DFT results

Formula & Method & Remark & Result \\
\hline
PtSr gate on a-HfO$_{2}$ & r²SCAN & a learned potential made the glass; this method failed a lab check: effective work function on HfO₂ & effective work function (EWF) 3.44 eV \\
orthorhombic MoO$_{3}$(100)/trigonal MgCl$_{2}$(0001) junction & r2SCAN+rVV10 with HSE06 band edges & - & valence band offset (MoO$_{3}$ relative to MgCl$_{2}$) -0.685 eV; conduction band offset (MoO$_{3}$ relative to MgCl$_{2}$) -4.48 eV \\